Q: What does r²SCAN give for TaRuPd2 (space group P4/mmm)?
A: The density of electronic states at εF is 0.77 per eV per atom.

Task: estimate the r²SCAN result for Ca5Au6 (space group Immm).
Answer: ħω_p 4.20 eV, Fermi-surface rms average of vF 5.73 ×10⁵ m/s, bulk resistivity × electron mean free path 17.4 ×10⁻¹⁶ Ω m², smallest intraband plasma frequency 3.91 eV, largest principal plasma frequency 4.48 eV and electrical resistivity times electron mean free path (ρ·λ) for transport along the best axis 16.3 ×10⁻¹⁶ Ω m²

Task: estimate the r²SCAN result for CuSeF (space group Pmn21).
Answer: CIELAB lightness L* 74, color coordinate a* 6, b* (CIELAB color) -6 and C*ab 9

Task: estimate the r²SCAN result for Fe3Co (space group C2/m).
Answer: Fe–Co nearest-neighbor distance 2.44 Å and shortest Fe–Fe distance 2.44 Å

Q: What does r2SCAN+rVV10 give for BiGaV2S6 (space group P21/m)?
A: The heat of formation is -0.92 eV/atom.

Q: What does r²SCAN give for HfNbGe2Sb2 (space group P4mm)?
A: The bulk modulus is 119 GPa.

Q: What does r²SCAN give for La3Au2In3 (space group P-62m)?
A: The mean La Bader volume is 23.4 Å^3, the mean Au Bader volume is 29.1 Å^3 and the mean In Bader volume is 31.2 Å^3.

Task: estimate the r²SCAN result for Sc4GeAs2P (space group P2/m).
Answer: ħω_p 3.24 eV, Fermi-surface rms average of vF 5.57 ×10⁵ m/s, bulk resistivity × electron mean free path 27.7 ×10⁻¹⁶ Ω m², smallest intraband plasma frequency 2.91 eV, largest principal plasma frequency 3.67 eV and electrical resistivity times electron mean free path (ρ·λ) for transport along the best axis 20.3 ×10⁻¹⁶ Ω m²